Computed values

We ran DFT (LDA) on Fe2Pt5Zn in I4/mmm (in the ferromagnetic phase) and found that its net spin moment is 0.8 μB per atom.

We ran DFT-HSE06 on Mn5Fe2Ni7 in P4/mmm (biaxially strained by +3.6% in the (001) plane) and found that its net spin moment is 2.4 μB per atom.

When Au2GaAsSe4 in I-4 is calculated with DFT-HSE06, the lattice parameter a is 5.968 Å, the lattice constant c is 11.68 Å, the ρ is 6.820 g/cc and the avg. NN distance rNN is 2.503 Å.

When Cs2NaTiCl6 in Fm-3m (at p = 3 GPa) is calculated with DFT-r2SCAN, the net spin moment is 0.1 μB per atom.

When PbMoSe4 in P-1 is calculated with PBEsol+DMFT, the calculated bandgap energy is 0.0 eV.

We ran r2SCAN+SOC on Ti5NbIr6 in Immm and found that its density of states within about 0.4 eV of the Fermi energy is 0.570 states/eV per atom.

When Mg2Sc6O in Fm-3m (biaxially strained by -1.2% in the (001) plane) is calculated with BEEF-vdW, the calculated bandgap energy is 0.0 eV.

We ran WC on alpha-Ga2O3 in R-3c and found that its calculated bandgap energy is 2.7 eV. Measurements on Ga2O3 (R-3c) find a band gap of 5.1 eV (α, corundum).

When Cd2PbSe2Te in P3m1 (with the lattice vectors of Cd2HgSe2Te) is calculated with HSEsol, the strong-absorption onset (α = 10 μm⁻¹) is 2.215 eV, the R(589 nm) is 27.94 %, the refractive index at 589 nm is 3.184, the extinction coefficient at 589 nm is 0.411, the refractive index at 193 nm is 1.465 and the extinction coefficient at 193 nm is 1.799.

When La2VNiO6 in R-3 (biaxially strained by -1% in the (0001) plane) is calculated with DFT-HSE06 (remark: not the ground state), the net spin moment is 0.3 μB per atom.

When RhPdAs in P4/nmm (-0.8% uniaxial strain along [100]) is calculated with DFT (LDA), the density of states within about 0.2 eV of the Fermi energy is 0.142 states/eV per atom, the E_strain is 0.432 meV per atom and the σ (uniaxial, tension positive) is -1.161 GPa.

When FeCuSn in Cmcm is calculated with PBEsol+DMFT, the largest long-lived d-shell local moment in the paramagnetic state is 1.672 μB, the largest instantaneous d-shell magnetic moment is 2.247 μB and the quasiparticle mass enhancement factor m*/mb is 4.267.

When Si3GeS8 in I-42m is calculated with DFT (LDA) (remark: doubtful: it includes the strain energy of another functional's geometry), the E_form is -0.6 eV per atom.

When Mo2As3 in C2/m (+1.6% (001) biaxial strain, out-of-plane dimension fixed) is calculated with PET-MAD-S 1.6 (machine-learned potential), the E_strain is 7.298 meV per atom and the mean in-plane normal stress in the tension-positive convention is 4.041 GPa.

We ran DFT-HSE06 on Pt4Cd3Al in I4/mmm and found that its E_form is -0.6 eV per atom.

We ran DFT-r2SCAN on AgNiS2 in P6_3/mmc (biaxially strained by +2.25% in the (0001) plane) and found that its R(589 nm) is 49.66 %, its refractive index at 589 nm is 3.141, its extinction coefficient at 589 nm is 2.795, its refractive index at 193 nm is 1.278 and its extinction coefficient at 193 nm is 1.106.

When S7O6F30 in R-3 is calculated with rVV10, the second-order elastic constant C33 is 44.99 GPa, the second-order elastic constant C44 is 4.38 GPa and the Poisson's ratio νH in the Hill approximation is 0.263.

When Hf2Zr2C2SeS in P-6m2 (P-6m2 ordering, 32% unlike pairs) is calculated with DFT-r2SCAN, the density of states within about 0.4 eV of the Fermi energy is 0.205 states/eV per atom.

We ran DFT-r2SCAN on Hf2ZrTiSi4 in Pm and found that its lattice parameter a is 5.200 Å, its b is 3.742 Å, its lattice constant c is 6.822 Å, its ρ is 7.612 g/cc, its avg. NN distance rNN is 2.556 Å and its lattice angle β of the conventional cell is 90.56 deg.

When Li2HAsS4 in P1 (with the lattice vectors of Li2HPS4) is calculated with DFT-HSE06, the calculated minimum direct energy gap is 3.250 eV and the orientationally averaged effective hole mass (harmonic average) is 1.453 m_e.

We ran DFT-r2SCAN on AsTlF6 in R-3 and found that its volume is 15 Å^3/atom.

We ran DD-PBE0 on Ba2UP2O10 in C2/m (+2.25% biaxial strain in the (100) plane) and found that its calculated bandgap energy is 6.3 eV.

When BAl4N2P3 in I-4m2 is calculated with MACE-MPA-0 (machine-learned potential), the second-order elastic constant C44 is 76.73 GPa, the Poisson's ratio νH in the Hill approximation is 0.298, the empirically estimated Vickers hardness is 8.378 GPa, the longitudinal sound speed in the polycrystalline material is 8.298 km/s, the transverse sound velocity vt of the polycrystalline aggregate is 4.452 km/s and the Debye temperature (elastic) is 611.0 K.

When WC-type NbN (+1.5% shear deformation between [1-100] and [0001]) is calculated with DFT-r2SCAN, the density of states within about 0.2 eV of the Fermi energy is 0.090 states/eV per atom, the E_strain is 1.748 meV per atom and the shear stress is 3.400 GPa.

When Ti5NbCu6 in Immm (with the lattice vectors of Ti5NbIr6) is calculated with vdW-DF-cx, the density of states within about 0.4 eV of the Fermi energy is 1.086 states/eV per atom.

When wurtzite CdSe in P63mc is calculated with DFT (LDA), the E_form is -0.5 eV per atom. Experimentally, it has a formation enthalpy of -136 kJ/mol (hexagonal).

We ran vdW-DF-cx on BaScP2O8 in P-3m1 and found that its E_form is -2.7 eV per atom.

We ran OFR2 on HfZrNi4 in P-3m1 and found that its density of states within about 0.4 eV of the Fermi energy is 0.972 states/eV per atom.

We ran EAM (force field) on Mo4Cu3 in Fmmm (remark: doubtful: it relaxed to a cell whose proportions differ from the given one's by over 8%) and found that its B0 is 151 GPa.

When Ti3CoPt2Si3 in P3m1 is calculated with MACE-MPA-0 (machine-learned potential), the B0 is 132 GPa.

When MnFe2Pd2Ni7 in Pmm2 (biaxially strained by -1.5% in the (001) plane) is calculated with DFT-PBEsol, the density of states within about 0.4 eV of the Fermi energy is 0.863 states/eV per atom, the DOS spin polarization near EF is -37.03 %, the largest atomic spin magnetic moment is 3.301 μB, the E_strain is 4.450 meV per atom and the mean in-plane normal stress in the tension-positive convention is -4.244 GPa.

We ran DFT-PBEsol on AgCuSnTe3 in P2_1/m (+1.6% uniaxial deformation along [100]) and found that its volume is 25 Å^3/atom.